First-principles data

formula  space group  case  theory  remark  result  experiment
VW  -  (001)-cut slab, ≈9-Å-thick layer, film plane {110} in the underlying cubic frame, outermost V exchanged for Ti  DFT (PBEsol)  -  E_vac − EF 4.86 eV  -
ScPoBr  Pmmn, orthorhombic  2D slab, 1 layer thick  DFT-LDA  -  electron affinity χ 4.79 eV  -
Cs2CuMnI3Cl3  Fmm2, orthorhombic  -  DFT (r2SCAN)  -  density 4.242 g/cm3; average nearest-neighbor distance 2.705 Å; a-axis length 11.22 Å; cell length b 11.36 Å; c 10.70 Å; average distance from Cl to the nearest atom 2.323 Å  -
D88 Zr5Si3  -  Mn_Si center, 1-in-12 replacement  DFT (PBEsol)  -  density of electronic states g(E) within roughly 0.4 eV on either side of the Fermi level 0.662 states/eV per atom; spin polarization around the Fermi energy 0.27 %; net μ_spin per cell 1.412 μ_B; maximum site-projected spin moment 1.759 μ_B  -
K2SBr3Cl3  Fmm2  -  DFT (PBEsol)  -  formation energy per atom -1.01 eV per atom  -
Cr3GeC  Cmcm, orthorhombic  Si_Ge center, 1-in-6 replacement  HSEsol  doubtful  net μ_spin per cell 24.15 μ_B  -
anti-PbCl2-type rubidium telluride (010)  -  thickness t = 11.0 Å  BEEF-vdW  -  ionization energy 3.49 eV  Rb2Te (phase not stated): ionisation energy 3.7 eV (photoemission threshold)
LiH3O2  C2/m  F substituting for O (3-fold site), 1 in 16  mBEEF  doubtful: a missing or small moment may come from starting with too little spin, or none  calculated maximum gap around the Fermi energy 4.851 eV; calculated energy gap between occupied and unoccupied states 0.000 eV  -
Ga4AlN2P3  R3m, rhombohedral  -  r²SCAN+SOC  -  density of electronic states g(E) within roughly 0.4 eV on either side of the Fermi level 0.049 states/eV per atom  -
Ni3Si4 (11-20)  R-3m, rhombohedral  thickness t = 5.4 Å  DFT (PBEsol)  -  calculated electronic band gap 0.00 eV  -
CaSn2  R-3m, rhombohedral  -  DFT (PBEsol)  without LO-TO splitting  top zone-centre optical mode 188 1/cm  -
Pt7Ni2  -  (11-20)-cut slab, around 7 Å thick, {211} surface in the parent cubic setting  HSEsol  -  density of electronic states g(E) within roughly 0.2 eV on either side of the Fermi level 0.582 states/eV per atom; spin polarization around the Fermi energy -29.64 %; maximum site-projected spin moment 1.472 μ_B  -
FrLiHgSe2  I-4m2, tetragonal  -  DFT (PBEsol)  -  atomic volume 28.2 Å^3/atom  -
biphosphammite (H6PNO4)  -  Si_P center, 1-in-4 replacement  rSCAN  -  net μ_spin per cell 1 μ_B  -
La4PtZn3  P4/mmm  -  hybrid DFT (HSE06)  -  density of electronic states g(E) within roughly 0.4 eV on either side of the Fermi level 0.704 states/eV per atom  -
Cd7SnS2Se6  Cm  -  SOGGA11  -  calculated energy gap between occupied and unoccupied states 0.000 eV  -